DFT results

At the HSE06 on r²SCAN+rVV10 geometries level, a free-standing (001) film of 8 cation layers cut from polar orthorhombic (Pca21) HfO2 (polar axis c, with 2 H2O taken up on each face per 26 Å² cell, faces named by its polarization as cut) (remark: the same calculation in r2SCAN+rVV10 missed its lab check; the film left that phase as it relaxed, and what it became depends on the search; rough, as the bare film leaves this phase) shows an E_ads per H₂O on the clean slab (negative if exothermic) of -1.217 eV.

At the r²SCAN-D4//ωB97X-D3(BJ) level, the gas-phase dissociative ionization e⁻ + MoCl4Br → MoCl3Br + Cl⁺ + 2 e⁻ (remark: not checked against measurements) shows a thermochemical threshold at 0 K of 15.10 eV.

According to ωB97X-D3(BJ), gaseous GeH2Et⁻ (singlet, anion of: ethyldihydridogermanium) has a r(Ge-H) (center to ligand) of 1.615 angstrom, a r(Ge-C) (center to ligand) of 2.043 angstrom, a θ(C–Ge–H) of 95 ° and a H–Ge–H angle of 94 °.

At the transition-state theory on rev-vdW-DF2//r²SCAN+rVV10 level, the reaction [C4H9S]* + Hf(OtBu)4 → OtBu* + [C4H9S]Hf(OtBu)3* (Hf(OtBu)4 = tetrakis(tert-butoxo)hafnium) at a full inhibitor layer of butanethiol (bound by BuSH → C4H9S* + ½ H2; 6.1 per nm²) on bare (111) face of copper (supercell area 1.48 nm², p_gas = 10 Pa) (remark: not checked against measurements; a higher saddle may lie on the way; a surface atom is drawn up, over an unknown barrier; an inhibitor lifts off the surface, over an unknown barrier; an unconfirmed saddle; with estimated vibrations) shows a log10 of the rate constant from the adsorbed state in s⁻¹ at 250 °C of -12.4.

According to DFT-r2SCAN, an N dangling bond (backed by two Si) near the interface of Si2N2O on Si(001) (4.7 Å into the amorphous Si2N2O from interface 2, Fermi level at the VBM of Si, against H2 molecules) (remark: one site in one model; not checked against measurements) has a ΔE_f (q = -1) from the H-terminated site of 2.16 eV.

According to r²SCAN+rVV10, one triplet O2 molecule in normal-density SiO₂ continuous random network generated by bond switching (at rest in the lowest-energy site of one cell, centered 3.15 Å from the nearest atom of the pristine glass, shortest O–O contact 3.14 Å) (remark: the glass is a bond-switching model; the search can miss sites where the gas takes an electron or reacts) has a total Bader charge of the molecule of -0.01 e, a retained fraction of the free molecule's spin moment, m/m_free of 0.99, an intramolecular bond length of 1.224 angstrom, a maximum atomic displacement of the glass of 0.02 angstrom and a distortion energy of the glass matrix of 0.00 eV.

At the PBEsol on HSE06 geometries level, Ga on Si's site next to a vacancy of Si in diamond cubic Si (Fd-3m) (charge 0, spin 1/2, about Cs symmetry, nucleus: Si with 3 Si at 2.34 to 2.35 Å, with the most spin) (remark: the isotropic part lacks core polarization) shows a ²⁹Si isotropic hyperfine coupling constant of -234 MHz and an anisotropic part b of the silicon-29 hyperfine interaction (where A∥ = a + 2b) of -40.0 MHz.

At the scalar-relativistic LDA level, a free pair of neutral arsenic and osmium atoms (pair energy minus the sum of the isolated-atom energies, lowest state found) (remark: not checked against measurements; lacks spin-orbit coupling, which matters here) shows an E_int at R = 1 Å of 188.1 eV, an E_int at R = 1.1 Å of 116.5 eV, an E_int at R = 1.2 Å of 71.44 eV, an E_int at R = 1.3 Å of 43.19 eV, an E_int at R = 1.4 Å of 24.93 eV and an E_int at R = 1.5 Å of 12.72 eV.

According to r²SCAN+rVV10, an antiparallel bilayer of MoSi2N4 in AbBcBbA CbBaBbC stacking (atomic planes listed from the bottom, A/B/C for anions and a/b/c for cations) (remark: not checked against measurements) has a VBM at Γ relative to the vacuum level above of -5.432 eV, a VBM weight on layer 1 from the bottom of 50 %, a VBM weight on layer 2 from the bottom of 50 %, a conduction band minimum at K relative to the top vacuum level of -3.559 eV, a layer-projected weight of the conduction band minimum (CBM) on layer 1 from the bottom of 50 % and a layer-projected weight of the conduction band minimum (CBM) on layer 2 from the bottom of 50 %.

At the scalar-relativistic CCSD(T) level, a free pair of neutral tin and thallium atoms (classical trajectories on the repulsive branch of the lowest potential curve found, at the stated c.m. energy) (remark: not checked against measurements) shows a momentum-transport cross section for collisions at 100 eV of 5.88 Å² and a momentum-transport cross section for collisions at 300 eV of 3.92 Å².

At the DFT-r2SCAN level, a Ga atom (bonded to 5 O; to 4 O without the defect; 3.59 Å from the defect) at interstitial H (charge -1; as H on metal; nearest metals In at 1.9 Å, In at 1.9 Å, Ga at 3.2 Å, Ga at 3.2 Å and Zn at 3.3 Å) in low-density a-InGaZnO₄ (ρ = 4.75 g/cm³) (remark: not checked against measurements; a learned potential made the glass; usually not the lowest form at this charge; includes a lasting rearrangement of the glass; without the cell's charged background, about 0.2 eV higher per unit of positive charge; with the core hole its sign may differ) shows a Ga 1s binding energy shift in the initial-state approximation, relative to the Ga mean in the pristine film of -0.46 eV and an initial-state Ga 1s core-level binding energy shift relative to the same atom in the defect-free structure of -0.51 eV.

According to rev-vdW-DF2, solid Hf(C7H13N2)2(NMe2)2 (C7H13N2 has SMILES CN=C(C)C=C(C)[N-]C) (molecular crystal, SG P21/c, 4 f.u./primitive cell, hypothetical packing modeled on the Zr analog) has a ⟨Hf–N⟩ of 2.200 angstrom, a shortest intermolecular hydrogen–hydrogen contact distance of 2.09 angstrom, a smallest intermolecular C–H separation of 2.79 angstrom and a shortest intermolecular carbon–carbon contact distance of 3.49 angstrom.